Simulation summary

| formula | case | method | remark | isotropic hyperfine constant a(²⁹Si) [MHz] | A_dip(²⁹Si) (A∥ = A_iso + 2A_dip) [MHz] |
|---|---|---|---|---|---|
| silicon-I | Sn_Si-Cuᵢ pair, charge 0, spin 1/2, about C2v symmetry, nucleus: Si with 4 Si at 2.36 to 2.38 Å and 1 Cu at 2.77 Å, 2.77 Å from the atom with the most spin | DD-PBE0 on HSE06 geometries | probably depends on the cell's size; the isotropic part lacks core polarization | -27.9 | -0.24 |